Simulation summary

1. C3H8N10O4 in P-1: r2SCAN+rVV10 shifted to the HSE06 gap n(0) 1.77, optical dielectric constant 3.13, refractive index n (λ = 589 nm) 1.83, long-wavelength birefringence 0.327, birefringence at 589 nm 0.371, Vd 16
2. SrBi3O4Cl3 in I4mm: r2SCAN+rVV10 shifted to the HSE06 gap n(0) 2.25, optical dielectric constant 5.06, refractive index n (λ = 589 nm) 2.39, long-wavelength birefringence 0.081, birefringence at 589 nm 0.021, direct-transition absorption onset at α = 1 × 10⁴ cm⁻¹ 2.22 eV